Computed values

According to BEEF-vdW, VSe$_2$ (P6$_3$/mmc) (lattice fixed to that of VS$_2$) (remark: without LO-TO splitting) has an ω$_{max}$(Γ) of 362 cm-1. At the HSE06 level, ScInSe$_2$ (P6$_3$/mmc) (+1% biaxial strain parallel to (0001)) (remark: without LO-TO splitting) shows an ω$_{max}$(Γ) of 295 cm-1. At the PET-OMAD-S (machine-learned potential) level, In2Te (Cmcm) (+2% biaxial strain in the (100) plane) (remark: without LO-TO splitting) shows an ω$_{max}$(Γ) of 114 cm-1. At the PET-OMAD-S (machine-learned potential) level, Pb2GeSi2 (R-3m) (remark: without LO-TO splitting) shows an ω$_{max}$(Γ) of 490 cm-1.